crystal	space group	system	experimental value	method	remark	result
nickelphosphide (trinickel phosphide)	-	-	formation enthalpy = -47.83 kcal/mol, or -0.5185 eV/atom (298 K)	the RPA on formation and cohesion (on r2SCAN's orbitals)	-	cohesive energy by the RPA 4.39 eV per atom; formation energy by the RPA -0.36 eV per atom
Pb₂CdO₂Cl₂	C2/m	-	-	r2SCAN+rVV10	-	net magnetic moment 0.00 μB/atom
Fe₁₀AlB₃	Fm3̄m	(100) face	-	r²SCAN	-	work function 4.41 eV
Ti₂TaSn	Fm3̄m	double counting: fixed, bands: r2scan, kelvin: 600	-	r2SCAN+DMFT at 600 K with a fixed double counting	-	magnetic ions' share of the states at the poorer edge of the gap by DMFT, taken as 0 if there is no gap or a wide band sets it 0.00 %
EuHfF7	P21	(001) surface	-	r2SCAN+rVV10	-	ionization energy 9.46 eV
fresnoite-type Rb₂V₃O₈	-	-	-	r2SCAN+U	the magnetic order is undecided	net magnetic moment 0.08 μB/atom
Mn₃(P₂O₇)₂	P2₁/c	-	-	r2SCAN+U	-	volume 12.1 Å³/atom
Mg₈Mn₃O₁₁	R3̄m	-	-	r2SCAN+U	-	density 4.14 g/cm³; energy above competing phases 14 meV/atom
FeNi₄	P4/mmm	-	Fe0.2Ni0.8 (alloy, fcc, Fm-3m): density = 8.65 g/cm³ (298 K)	r²SCAN	-	density 8.96 g/cm³; energy above competing phases 4 meV/atom; cohesive energy 4.76 eV/atom; states at Fermi level 0.71 per eV per atom
brownmillerite tetracalcium aluminoferrite	-	-	formation enthalpy = -5080 kJ/mol for Ca4Al2Fe2O10 (298 K)	r2SCAN+U	-	formation energy -2.92 eV/atom
K₂Cu(CO₃)₂	Fdd2	-	-	HSE	-	calculated least direct gap 4.06 eV
Cu2Mn3TiS8	R-3m	-	-	PBEsol+DMFT at 600 K with a fixed double counting, paramagnetic	-	paramagnet's gap by DMFT 0.0 eV; largest instantaneous local moment along one axis by DMFT 3.68 μB; lasting local moment by DMFT 3.49 μB